Computed values

HSE06 predicts that HgCd3S2Se2 (P3m1) has a calculated minimum direct band gap of 0.882 eV.